Computed values

r²SCAN gives trigonal BaSrAg2Ga2 (#164) an energy of formation of -0.34 eV/atom. r²SCAN predicts that hexagonal BaRh3Ga2 (#191) has an energy of formation of -0.67 eV/atom. LDA gives In5Ga2AsSb6 (R3m) (remark: doubtful: it includes the strain energy of another functional's geometry) an energy of formation of -0.11 eV/atom. PBEsol gives rhombohedral Sc2In2BN5 (#160) an energy of formation of -0.38 eV/atom. SevenNet-l3i5 (machine-learned potential) predicts that rhombohedral Ba2InRh3O8 (#160) has an energy of formation of -1.38 eV/atom. rev-vdW-DF2 gives Cu3Y3SeS5 (P31m) (remark: doubtful: it includes the strain energy of another functional's geometry) an energy of formation of -1.20 eV/atom. HSE06 predicts that tetragonal LiAgB2Te4 (#82) has an energy of formation of -0.09 eV/atom. PET-OMAD-S (machine-learned potential) gives tetragonal Ru2InSn (#123) an energy of formation of -0.07 eV/atom. HSE06 predicts that orthorhombic AuPdAgIn (#47) has an energy of formation of -0.36 eV/atom. HSE06 predicts that tetragonal zinc aluminum selenide (#121) (remark: doubtful: it includes the strain energy of another functional's geometry) has an energy of formation of -0.98 eV/atom. HSE06 predicts that NbSe4 (P4/mcc) has an energy of formation of -0.60 eV/atom. r²SCAN gives monoclinic In6SbAs5 (#8) an energy of formation of -0.22 eV/atom. r²SCAN predicts that CdPb2S3 (Immm) has an energy of formation of -0.69 eV/atom. PET-OMAD-S (machine-learned potential) predicts that BaPtZn3 (I4mm) has an energy of formation of -0.38 eV/atom. PET-MAD-S 1.6 (machine-learned potential) gives InAg6Al (P4/mmm) an energy of formation of -0.02 eV/atom. RPA@r2SCAN gives rhombohedral YCuSe2 (#166) an energy of formation of -1.34 eV/atom. HSE06 predicts that hexagonal CaMg6Y (#187) (remark: doubtful: it includes the strain energy of another functional's geometry) has an energy of formation of -0.07 eV/atom. SCAN gives LiVOsGe (F-43m) an energy of formation of -0.46 eV/atom. rev-vdW-DF2 predicts that monoclinic NbMoSi4 (#12) (remark: doubtful: it includes the strain energy of another functional's geometry) has an energy of formation of -0.45 eV/atom. TPSS gives rhombohedral HfTeF2 (#160) an energy of formation of -2.41 eV/atom. optB88-vdW predicts that WPt2S6 (C2/m) (remark: doubtful: it includes the strain energy of another functional's geometry) has an energy of formation of -0.44 eV/atom. AM05 gives tetragonal ZrPd2Cu (#139) an energy of formation of -0.62 eV/atom. r²SCAN gives YPdZnGa2 (I-4m2) an energy of formation of -0.68 eV/atom. PBEsol predicts that monoclinic TaZrSi4 (#8) has an energy of formation of -0.16 eV/atom. r2SCAN+D4 predicts that rhombohedral KO3At (#161) (remark: doubtful: it includes the strain energy of another functional's geometry) has an energy of formation of -1.17 eV/atom. PBEsol predicts that ZrHf2Ru (P4mm) has an energy of formation of -0.30 eV/atom. PBEsol gives rhombohedral ordered Zr0.25Ti0.75S2 (#166) an energy of formation of -1.40 eV/atom. AM05 predicts that monoclinic Ru3Rh2Al5 (#10) has an energy of formation of -0.84 eV/atom. LDA gives orthorhombic Ca4TeSeF4 (#65) an energy of formation of -3.23 eV/atom. r²SCAN gives triclinic KNaTeBrCl5 (#1) an energy of formation of -1.35 eV/atom. r²SCAN gives tetragonal ZrMo2N3 (#123) an energy of formation of -0.72 eV/atom. PET-OMAD-S (machine-learned potential) predicts that rhombohedral Si3Ge4 (#166) has an energy of formation of 0.01 eV/atom.